An O atom (bonded to 1 Ga and 2 Zn; 2.91 Å from the defect) at two interstitial H from a split H2 (charge 0; as one H on metal and a hydroxyl; the metals nearest to either H are Zn at 1.6 Å, Zn at 2.5 Å, In at 2.6 Å, In at 2.6 Å and In at 2.8 Å) in amorphous In-Ga-Zn oxide (In:Ga:Zn = 1:1:2) was studied in LAK on r²SCAN geometries (remark: such values missed their lab check; a learned potential made the glass), where its electric quadrupole coupling constant C_Q of the O-17 nucleus equals 5.10 MHz.

An ordered monolayer of the amine C12H27N (R-NH2 → RNH2*, R = dodecyl) on bare WC(0001), ending in W was studied in r²SCAN+rVV10 on rev-vdW-DF2 geometries (remark: not checked against measurements; a small difference, which magnifies errors), where its reaction energy per additional molecule as coverage goes from 3.90 to 4.55 nm⁻² (negative if favourable) equals -2.1 eV and its reaction energy per additional molecule as coverage goes from 4.55 to 5.47 nm⁻² (negative if favourable) equals -1.4 eV.